DFT results

[r²SCAN+rVV10] FeNiTe (No. 164), isolated sheet, 1 layer (remark: doubtful): orbital moment of the most magnetic element = 0.053 μB
[rVV10] RhNi3 (No. 221): orbital moment of the most magnetic element = 0.057 μB
[r²SCAN] MgFeIr2 (110) surface (No. 225), 4.3 Å film (remark: doubtful): orbital moment of the most magnetic element = 0.094 μB
[GGA-PBEsol] ScMnFe2C (No. 123): orbital moment of the most magnetic element = 0.041 μB
[r²SCAN] MnCr3Pt12 (Im-3m): orbital moment of the most magnetic element = 0.023 μB, energy of mixing from MnPt3 and CrPt3 in the Pm-3m structure = 4.884 meV/atom, Poisson's ratio (Hill average) = 0.328, longitudinal speed of sound in a polycrystal = 4.478 km/s, transverse speed of sound in a polycrystal = 2.265 km/s, elastic Debye temperature = 307.8 K
[r²SCAN] Fe3W (No. 221) (remark: doubtful): orbital moment of the most magnetic element = 0.052 μB
[GGA-PBEsol] Cu3Au-type PtNi3: orbital moment of the most magnetic element = 0.024 μB
[GGA-PBEsol] CoFe (Pm-3m): orbital moment of the most magnetic element = 0.055 μB
[r²SCAN+rVV10] NiAu (001) surface (No. 129), 13.9 Å film (remark: doubtful): orbital moment of the most magnetic element = 0.067 μB
[r²SCAN] Co5Si3 (Cmmm) (remark: doubtful): orbital moment of the most magnetic element = 0.015 μB